Computed values

Q: What does PBEsol give for orthorhombic Ag1 C1 N1 Te1 (Pnnm)?
A: The lowest optical phonon frequency at Γ (imaginary shown as negative) is 12.85 cm-1.

Q: What does HISS+SOC give for Ga3AsSb2 (P3m1) (at 2 GPa) (remark: doubtful)?
A: The calculated E$_g$ (direct) is 0.201 eV.

Q: What does PBEsol give for rutile GeO2 (P42/mnm) (+1.5% shear strain between [001] and [110])?
A: The energy relative to the unstrained structure is 0.939 meV atom⁻¹ and the σ$_{shear}$ is 2.127 GPa.

Q: What does PET-OMat-S (machine-learned potential) give for monoclinic Au5 In1 (C2/m) (remark: without LO-TO splitting)?
A: The top zone-centre optical mode is 137 cm-1.

Task: estimate the PET-OMat-S (machine-learned potential) result for tetragonal Cu2 Ni1 Si1 (I$\bar{4}$m2).
Answer: Voigt–Reuss–Hill shear modulus 50.24 GPa, E$_{VRH}$ 136.8 GPa, C11 195.9 GPa, C12 151.8 GPa, C13 144.7 GPa and C33 206.6 GPa

Task: estimate the MGGAC result for orthorhombic C8 Ca1 Mg3 (Immm).
Answer: electron effective mass m* 0.46 m_0

Q: What does PBEsol give for tetragonal Al1 In1 Ni2 Pt2 Ti2 (P$\bar{4}$m2)?
A: The lowest optical phonon frequency at Γ (imaginary shown as negative) is 63.43 cm-1.

Q: What does HSE12s+SOC give for orthorhombic B4 Hf1 Zr1 (Pmmm) (1/1 superlattice)?
A: The density of states within about 0.4 eV of the Fermi energy is 0.085 states/eV per atom.

Task: estimate the PBEsol result for orthorhombic As1 F5 K1 O1 Rb1 (Imm2).
Answer: direction-averaged optical dielectric constant 2.117 and directionally averaged long-wavelength refractive index 1.455

Task: estimate the LDA result for monoclinic Cd1 In3 Sr2 (Cm) (remark: doubtful: it includes the strain energy of another functional's geometry).
Answer: formation enthalpy -0.51 eV/atom

Task: estimate the DD-RSH-CAM result for cubic Mg1 S1 (F$\bar{4}$3m).
Answer: calculated E$_g$ (direct) 5.532 eV

Task: estimate the PBEsol result for orthorhombic In1 S1 (Cmcm).
Answer: density of states within about 0.4 eV of the Fermi energy 0.333 states/eV per atom